{"compound": "Sb2TeSe2", "space_group": "Pm", "method": "rev-vdW-DF2", "volumetric mass density [g/cm^3]": 5.82}
{"compound": "RbSnBi", "space_group": "P63mc", "method": "r2SCAN+rVV10", "volumetric mass density [g/cm^3]": 5.70, "E_hull (compound itself excluded from the hull) [meV atom⁻¹]": -24, "crystal binding energy relative to isolated atoms [eV atom⁻¹]": 2.63}
{"compound": "chalcopyrite zinc tin arsenide", "measured": "density 5.533 g/cm³ (X-ray)", "method": "r2SCAN+rVV10", "volumetric mass density [g/cm^3]": 5.55, "E_hull (compound itself excluded from the hull) [meV atom⁻¹]": -98, "crystal binding energy relative to isolated atoms [eV atom⁻¹]": 3.07}
{"compound": "Li2Be2SiTe5", "space_group": "C2", "method": "DFT-r2SCAN", "volumetric mass density [g/cm^3]": 4.39, "E_hull (compound itself excluded from the hull) [meV atom⁻¹]": 31, "crystal binding energy relative to isolated atoms [eV atom⁻¹]": 3.23}
{"compound": "AgAuBr4", "space_group": "P-42c", "method": "r2SCAN+rVV10", "volumetric mass density [g/cm^3]": 5.63, "crystal binding energy relative to isolated atoms [eV atom⁻¹]": 2.34}
{"compound": "Na3AgIn2", "space_group": "Fd-3m", "method": "DFT-r2SCAN", "volumetric mass density [g/cm^3]": 4.25, "E_hull (compound itself excluded from the hull) [meV atom⁻¹]": -6, "crystal binding energy relative to isolated atoms [eV atom⁻¹]": 2.01, "density of states at the Fermi energy [per eV per atom]": 0.36}
{"compound": "GaSi2N2", "space_group": "P-3m1", "method": "r2SCAN+rVV10", "volumetric mass density [g/cm^3]": 3.70, "E_hull (compound itself excluded from the hull) [meV atom⁻¹]": 315, "crystal binding energy relative to isolated atoms [eV atom⁻¹]": 5.08, "density of states at the Fermi energy [per eV per atom]": 0.13}
{"compound": "CaScIr5P2", "space_group": "P4/mmm", "method": "DFT-PBEsol", "volumetric mass density [g/cm^3]": 13.40, "density of states at the Fermi energy [per eV per atom]": 0.43}
{"compound": "HBO2", "space_group": "P21", "measured": "HBO2 (phase not stated): density 2.486 g/cm³", "method": "DFT-r2SCAN", "volumetric mass density [g/cm^3]": 2.62, "E_hull (compound itself excluded from the hull) [meV atom⁻¹]": 42, "crystal binding energy relative to isolated atoms [eV atom⁻¹]": 5.52}
{"compound": "defect chalcopyrite HgAl2Se4", "space_group": "I-4", "measured": "HgAl2Se4 (spinel, Fd-3m): density 6.06 g/cm³ (metastable high-pressure phase, X-ray density)", "method": "r2SCAN+rVV10", "volumetric mass density [g/cm^3]": 5.30, "E_hull (compound itself excluded from the hull) [meV atom⁻¹]": -33, "crystal binding energy relative to isolated atoms [eV atom⁻¹]": 3.53}
{"compound": "SnMoO2F4", "space_group": "P-421m", "method": "DFT-r2SCAN", "volumetric mass density [g/cm^3]": 3.91, "E_hull (compound itself excluded from the hull) [meV atom⁻¹]": 124, "crystal binding energy relative to isolated atoms [eV atom⁻¹]": 4.62}
{"compound": "PdHfSe2S2", "space_group": "P-3m1", "method": "r2SCAN+rVV10", "volumetric mass density [g/cm^3]": 6.30, "E_hull (compound itself excluded from the hull) [meV atom⁻¹]": 22, "crystal binding energy relative to isolated atoms [eV atom⁻¹]": 4.82}
{"compound": "B2 IrAl", "space_group": "Pm-3m", "measured": "density 13.709 g/cm³ (X-ray)", "method": "DFT-r2SCAN", "volumetric mass density [g/cm^3]": 13.58, "crystal binding energy relative to isolated atoms [eV atom⁻¹]": 6.40, "density of states at the Fermi energy [per eV per atom]": 0.18}
{"compound": "Bi2TeSeS", "space_group": "R3m", "method": "r2SCAN+rVV10", "volumetric mass density [g/cm^3]": 7.31, "E_hull (compound itself excluded from the hull) [meV atom⁻¹]": 24, "crystal binding energy relative to isolated atoms [eV atom⁻¹]": 3.05}
{"compound": "CoBeB3", "space_group": "Pmn21", "method": "DFT-r2SCAN", "volumetric mass density [g/cm^3]": 4.40, "E_hull (compound itself excluded from the hull) [meV atom⁻¹]": 171, "crystal binding energy relative to isolated atoms [eV atom⁻¹]": 5.41, "density of states at the Fermi energy [per eV per atom]": 0.36}
{"compound": "Zn4Ge3Mo3O16", "space_group": "Pmc21", "method": "DFT-r2SCAN", "volumetric mass density [g/cm^3]": 6.13, "E_hull (compound itself excluded from the hull) [meV atom⁻¹]": 18, "crystal binding energy relative to isolated atoms [eV atom⁻¹]": 4.94}
{"compound": "CsCuI2", "space_group": "I-4m2", "system": "nonmagnetic calculation", "method": "r2SCAN+rVV10", "volumetric mass density [g/cm^3]": 5.23, "crystal binding energy relative to isolated atoms [eV atom⁻¹]": 2.92}
{"compound": "K2MoAs2", "space_group": "R-3", "method": "DFT-r2SCAN", "volumetric mass density [g/cm^3]": 3.87, "E_hull (compound itself excluded from the hull) [meV atom⁻¹]": 235, "crystal binding energy relative to isolated atoms [eV atom⁻¹]": 2.90, "density of states at the Fermi energy [per eV per atom]": 0.65}
{"compound": "Cu2P2SeS", "space_group": "Cc", "method": "DFT-r2SCAN", "volumetric mass density [g/cm^3]": 4.56, "E_hull (compound itself excluded from the hull) [meV atom⁻¹]": 25, "crystal binding energy relative to isolated atoms [eV atom⁻¹]": 3.56}
{"compound": "La2NSeF", "space_group": "I-4m2", "method": "DFT-r2SCAN", "volumetric mass density [g/cm^3]": 6.16, "E_hull (compound itself excluded from the hull) [meV atom⁻¹]": 70, "crystal binding energy relative to isolated atoms [eV atom⁻¹]": 5.87}
{"compound": "Ag2SiP2", "space_group": "I-42d", "method": "r2SCAN+rVV10", "volumetric mass density [g/cm^3]": 5.60, "E_hull (compound itself excluded from the hull) [meV atom⁻¹]": -5, "crystal binding energy relative to isolated atoms [eV atom⁻¹]": 3.76}
{"compound": "BiIBr2", "space_group": "Pnma", "method": "r2SCAN+D3", "volumetric mass density [g/cm^3]": 5.39}
{"compound": "ScBeAs", "space_group": "P63/mmc", "method": "DFT-r2SCAN", "volumetric mass density [g/cm^3]": 4.73, "crystal binding energy relative to isolated atoms [eV atom⁻¹]": 4.38, "density of states at the Fermi energy [per eV per atom]": 0.201}
{"compound": "TlCu2S2", "space_group": "I4/mmm", "method": "r2SCAN+rVV10", "volumetric mass density [g/cm^3]": 7.01, "E_hull (compound itself excluded from the hull) [meV atom⁻¹]": -19, "crystal binding energy relative to isolated atoms [eV atom⁻¹]": 3.71, "density of states at the Fermi energy [per eV per atom]": 0.50}